Simulation summary

Ba3Sn3N4 (space group P1) was studied in r²SCAN, where its ΔEf equals -0.58 eV atom⁻¹. Ni2InAlO5 (space group C2) was studied in r2SCAN+U, where its net magnetic moment μ equals 0.00 μB per atom.